DFT results

Calculations on a Si vacancy with added H near the interface of SiO2 on the polar faces of 4H-SiC (0.7 Å into the 4H-SiC from interface 1, the Si face, (0001), of 4H-SiC against SiO2) with TASK (remark: one site in one model; a metastable level in HSE06; the passivant doesn't stay bonded at the defect; the defect moves or rebonds away from this site; includes a wider rearrangement of the stack; its depth differs with its charge; a broken-symmetry spin state; the same calculation in HSE06 missed its lab check) yield a transition level above valence band of 4H-SiC (+2/+1) of 0.16 eV.